DFT results

compound  space group  case  method  remark  ballistic Landauer conductance normalised to wire cross-sectional area (axial current, 300 K) [×10¹⁵ S/m²]
Ta<sub>2</sub>N  P-3m1, No. 164  freestanding nanowire (growth direction [10-10], diameter 0.62 nm), wire stoichiometry Ta<sub>8</sub>N<sub>4</sub>, 12-atom 1D unit cell, alternative spin state, summed moment 0.84 μB/cell, max. local moment 0.12 μB  PBEsol on rescaled r2SCAN geometries  not checked against measurements; another spin state competes  0.651